Simulation summary

Within RPBE//r2SCAN+rVV10, the removal of one surface atom as SiH2(g) on Si(111)-H surface with 5.2 nm⁻² of additional adsorbed H on top of one H per top Si atom (in-plane supercell area: 1.15 nm2) (remark: not checked against measurements; a rebuilt layer, which a real surface needn't reach; an upper bound) is found to have a minimum removal energy over the sites sampled, any ligands coming from the surface of 2.45 eV.